hafnium zirconium nitride (HfZr2N3) in Immm, no. 71, (010) face, 6.8 Å film | PBEsol | work function 2.2 eV
Co-Cu-Al compound CoCuAl2 in Cmme, no. 67 | EAM (force field) (remark: doubtful: it relaxed to a cell whose proportions differ from the given one's by over 8%) | shear modulus (Hill average) 34.84 GPa | Young's modulus (Hill average) 92.90 GPa
tantalum niobium sulfide (TaNb3S8), 2D slab | LDA | work function 6.3 eV
(100)-oriented α-cristobalite-like CO2 surface, 6.1 Å film | PBEsol | ionization energy 9.4 eV